First-principles data

Formula; Space group; Theory; Electronic DOS at the Fermi energy [per eV per atom]
V-Mn-Ga compound V5Mn4Ga; P4/mmm, #123; DFT-r2SCAN; 0.73
titanium gallium germanide (TiGaGe); Cmcm, #63; DFT-r2SCAN; 0.50
ordered RuTe1.5Se0.5; Pm, #6; r²SCAN+rVV10; 0.24
yttrium tungsten manganese silicide (YWMnSi2); I-4m2, #119; DFT-r2SCAN; 0.55
Sc-Hf-Zn-Al compound ScHfZnAl; F-43m, #216; DFT-r2SCAN; 0.45
SrGa3Al4; P4/mmm; DFT-r2SCAN; 0.19
La-Ni-Pd compound LaNiPd; P-6m2, #187; DFT-r2SCAN; 0.96
Ta-Ni-Pt compound Ta2Ni3Pt2; C2/m, #12; DFT-r2SCAN; 0.45